## AlN(0001) covered by 3/4 ML NH2 + 1/4 ML NH3 at Al atop sites, band of the rock of NH2 bonded to Al (mixed with the torsion of NH2 bonded to Al; the 2nd highest in wavenumber of 3 such; 2 modes per cell), cell area 1.0 nm²
DFT-PBEsol results
remark: not checked against measurements; the slab has an unscreened polarization field
infrared intensity (per cell, field normal to the surface): 0.0 km/mol

## α-cristobalite SiO2(101) with 4.9 single silanols per nm², band of the O-H stretch of OH bonded to Hf (the highest in wavenumber of 3 such; one mode per cell) at the reacting site before the step Hf-O-H* + SiCl4 → Hf-O-SiCl3* + HCl (earlier: HfCl4 binds at O-H and loses Cl as HCl, then H2O replaces the grafted group's Cl with OH, releasing HCl (three times)), 1.6 nm² cell
r²SCAN+rVV10 results
remark: not checked against measurements
infrared intensity (per cell, field normal to the surface): 100 km/mol

## β-Si3N4(0001) covered with NH2 (6.0 nm⁻²) and NH (6.0 nm⁻²), band of the bend of NH bonded to two Si (one mode per cell) at the reacting site after the step N-MoF5* + NH3 → N-MoF4(NH2)* + HF (earlier: MoF6 binds at N-H and loses F as HF; one surface proton had also moved), cell area 1.5 nm²
rev-vdW-DF2 results
remark: not checked against measurements; the product may have lower forms
infrared intensity (per cell, field normal to the surface): 3.2 km/mol

## otherwise H-terminated Si(110), band of the Si-H stretch of SiH bonded to three Si (2 modes per cell) at the reacting site before the step SiH3* → SiH* + H2(g) (at two bonded surface atoms (Si-SiH3 and Si-H)), cell area 1.3 nm²
r²SCAN+rVV10 results
remark: not checked against measurements; this method's intensities are noisy on Si and Ge, and weak ones by twofold or more
infrared intensity (per cell, field normal to the surface): 15 km/mol

## a-Al2O3 with an areal F density of 7.2 atoms nm⁻², band of the Al-F stretch of F bonded to Al (the lower in wavenumber of 2 such; 2 modes per cell), cell area 1.1 nm²
DFT-PBEsol results
remark: not checked against measurements; one small patch, and a learned potential made the glass; rough, from few k-points
infrared intensity (per cell, summed over both in-plane directions): 380 km/mol